First-principles data

Na₃InO₃ (sodium indium oxide) in P2₁/c, No. 14, temperature: 300 by Boltzmann equation in r2SCAN => isotropic average of the lattice thermal conductivity tensor at room temperature (Boltzmann transport, r2SCAN meta-GGA) 1.61 W/mK, minimum over directions of the lattice thermal conductivity κl at room temperature from r2SCAN Boltzmann transport 1.26 W/mK, max-to-min anisotropy ratio of the phonon thermal conductivity at room temperature from r²SCAN BTE calculations 1.54, mean fractional phonon linewidth at room temperature from r²SCAN Boltzmann transport calculations 5.31 %, r2SCAN BTE coherent share of κ_lat at room temperature 35.52 %
Sc5As4S in Immm by r²SCAN => lowest plasma energy ħω_p over all polarisations 3.41 eV, ωp,mid/ωp,max (principal values) 0.96, solar absorption efficiency of a flat surface 60 %, luminous transmittance in daylight (200 nm film) 0.00 %, plasmonic figure of merit −ε′/ε″ at 555 nm 0.00, reflectivity at 555 nm 39 %
V₂Mo₂O₁₁ (vanadium molybdenum oxide) in R3̄m, No. 166 by r2SCAN+rVV10 => ρ_calc 3.80 g/cm^3, decomposition energy (negative if stable) 117 meV per atom, E_coh per atom 5.72 eV/atom
Th₅Pd₂ intermetallic in C2/c, No. 15 by r²SCAN => shear modulus 21 GPa, E-modulus 57 GPa